Calculated properties

r2SCAN+rVV10 predicts that an adsorbed Ta monomer on Ir(111) stretched biaxially by 1.5% has a shortest interatomic distance to Ir at the equilibrium adsorption site (lowest in energy) of 2.39 Å, a z_ad − z_top(clean) at the lowest-energy site of 1.75 Å, a Bader charge in the ground-state adsorption site of 1.24 e, a magnitude of the adatom's Hirshfeld magnetic moment (spin only) at the lowest-energy site of 0.00 Bohr magnetons and a ΔE(hcp − fcc) of -0.317 eV.